Simulation summary

When CeFeGe2 (Cmcm) is calculated with PET-OMat-S (machine-learned potential), the average volume per atom is 18.5 Å3/atom.

We ran HSE06 hybrid DFT on V₂MoNi (P4/mmm) and found that its calculated energy gap is 0.00 eV.

We ran r2SCAN meta-GGA on LiScRhPt (F4̄3m) (on the lattice of MgScRhPt) and found that its average DOS within approximately ±0.2 eV of the Fermi level is 0.324 states/eV per atom, its Fermi velocity averaged over the Fermi surface is 8.046 10⁵ m/s, its arithmetic mean of the Voigt and Reuss shear moduli is 35.71 GPa, its modulus of elasticity (Hill average) is 95.11 GPa, its C11 is 126.0 GPa and its C12 is 78.41 GPa.

We ran r2SCAN meta-GGA on Ti4NiRh (P4/mmm) (-2% biaxial strain in the (001) plane) and found that its average volume per atom is 14.6 Å3/atom.

When Na₅AgAs₂S₈ (Pm) is calculated with DFT (PBEsol) (remark: doubtful), the hole effective mass (harmonic mean over directions) is 1.308 mₑ.

When Hg7O3Cl2 (Pbcm) (-1% biaxial strain in the (001) plane) is calculated with DFT (PBEsol), the calculated energy gap is 0.99 eV.

We ran DFT (PBEsol) on V₂FeIr₃ (Cmmm) and found that its compression modulus is 284 GPa.

We ran r2SCAN meta-GGA on Mn₃CoNi₄ (P4/mmm) (-3% biaxial strain in the (001) plane) and found that its total magnetic moment per atom is 1.84 μB/atom.

When B2 iron monoaluminide (-2% uniaxial strain along [110]) is calculated with DFT (PBEsol), the density ρ is 6.028 g/cm^3, the mean distance to the closest neighbouring atom is 2.441 Å, the minimum first-shell distance around Al is 2.441 Å, the distance from Al to its farthest first-shell neighbor is 2.472 Å and the mean lateral strain ε_lat is 0.537 %. Experimentally, unstrained FeAl (Pm-3m) has a density of 5.56 g/cm³.

When rock-salt tin monotelluride (Fm3̄m) (+1% uniaxial strain along [111]) is calculated with r2SCAN meta-GGA, the median optical excitation energy is 1.444 eV, the E(ε) − E(0) is 0.490 meV/atom and the uniaxial tensile stress (negative in compression) is 0.467 GPa.

We ran PET-OMAD-S (machine-learned potential) on In₅P₂Sb₃ (Imm2) and found that its ΘD (elastic) is 213.3 K.

We ran BLYP on TiNiAl₆ (C2/m) (C2/m order with 83% unlike pairs) (remark: doubtful: it includes the strain energy of another functional's geometry) and found that its energy relative to the C2/m ordering with 50% unlike pairs is -0.342 meV/atom.

We ran DFT (PBEsol) on divanadium carbide (Pnma) and found that its RI at 193 nm is 1.605.

When Co₃Ru (P6̄m2) is calculated with BEEF-vdW, the average volume per atom is 11.8 Å3/atom.

When strontium manganite (R3̄c) (spins alternating (0001) planes) is calculated with r2SCAN meta-GGA, the total magnetic moment per atom is 0.00 μB/atom.

When Cs2KVCl6 (Fm-3m) is calculated with TM, the average volume per atom is 29.7 Å3/atom.

When CrWN₂ (Pmm2) (+0.8% biaxial strain in the (001) plane) is calculated with MACE-MPA-0 (machine-learned potential), the E(ε) − E(0) is 2.527 meV/atom and the mean biaxial stress (tension positive) is 5.489 GPa.

When FeCo₂Ru₅ (Cmmm) (on the lattice of FeCo2Ni5) is calculated with DFT (PBEsol), the average DOS within approximately ±0.2 eV of the Fermi level is 0.868 states/eV per atom.

When La₃Au₃Bi₂AsH₃ (R3) is calculated with DFT (PBEsol), the C13 is 48.49 GPa, the C33 is 92.07 GPa, the C44 is 47.13 GPa, the νH is 0.280, the longitudinal wave velocity of the polycrystalline aggregate is 3.531 km/s and the transverse elastic wave velocity in the polycrystal is 1.953 km/s.

When TaTi₂S₂Se₄ (Cm) (-0.5% biaxial strain in the (001) plane) is calculated with BEEF-vdW, the average DOS within approximately ±0.2 eV of the Fermi level is 0.449 states/eV per atom.

When Sr₂Ti₂P₂OF₂ (I4/mmm) is calculated with r2SCAN meta-GGA, the density ρ is 4.195 g/cm^3, the mean distance to the closest neighbouring atom is 2.343 Å, the lattice parameter along the a axis is 4.000 Å, the lattice constant c is 19.14 Å and the mean distance d_avg of the 4 nearest atoms from the P site is 2.623 Å.

We ran r2SCAN meta-GGA on Fe₃Ir (P6₃/mmc) (+3% biaxial strain in the (0001) plane) and found that its lattice parameter along the a axis is 5.217 Å, its lattice constant c is 3.909 Å, its density ρ is 12.97 g/cm^3, its mean distance to the closest neighbouring atom is 2.443 Å, its minimum first-shell distance around Ir is 2.519 Å and its distance from Ir to its farthest first-shell neighbor is 2.610 Å.

We ran DFT (PBEsol) on NbCu₂Al (P4/mmm) and found that its C44 is 124.0 GPa, its νH is 0.326, its longitudinal wave velocity of the polycrystalline aggregate is 5.699 km/s, its transverse elastic wave velocity in the polycrystal is 2.894 km/s and its ΘD (elastic) is 403.9 K.

We ran r2SCAN meta-GGA on K₄LiCuAsP (Cm) and found that its calculated energy gap is 1.44 eV.